formula; space group; theory; D(E_F) with spin-orbit interaction [per eV per atom]
AgAu4Ge (silver gold germanide); #38; DFT (r2SCAN); 0.28